Calculated properties

1. RhNi₃₆Zn₃O₄₀ [P-1]: r²SCANh ρ 6.95 g/cc, formation energy ΔEcp relative to the most competing phases 31 meV/atom
2. Al₄₀Sc₂₃PO₉₆ [C222]: r2SCAN ρ 3.84 g/cc, formation energy ΔEcp relative to the most competing phases 61 meV/atom, atomization energy per atom 6.63 eV per atom
3. rhombohedral GeSe [R3m]: r²SCAN+rVV10 ρ 5.49 g/cc, atomization energy per atom 3.57 eV per atom; vs measured: GeSe (Pnma): density 5.6 g/cm³, cohesive energy 642 kJ/mol (heats of formation)
4. GaNi₃ [P6₃/mmc]: r2SCAN ρ 9.20 g/cc, formation energy ΔEcp relative to the most competing phases 14 meV/atom, atomization energy per atom 4.46 eV per atom, DOS at the Fermi level 0.69 per eV per atom